- amorphous InGaZnO4 of low density (5.24 g/cm³), In atom (with a share of the trapped electrons; neighbours O at 2.06, 2.11 and 2.13 Å; nearest metal In at 2.86 Å; 5.0 Å from the defect) at interstitial H (charge -1; as a hydroxyl; nearest metals Zn at 2.4 Å, In at 2.6 Å, In at 3.0 Å, Ga at 3.2 Å and Ga at 3.2 Å): r²SCAN (remark: such values missed their lab check, which had only other elements; a learned potential made the glass; metals trap two of the electrons, and in HSE06 such forms are almost never as stable as charge +1; includes a lasting rearrangement of the glass) C_Q (e²qQ/h) of ¹¹⁵In 302 MHz, electric-field-gradient (EFG) asymmetry η 0.54